With r2SCAN with HSE06 band edges, we obtain for O_i in Ba2P2TeO9 (P-1) (under the most favorable growth conditions for the defect) (remark: further charges may be stable) a formation energy with the Fermi level at midgap of 1.06 eV.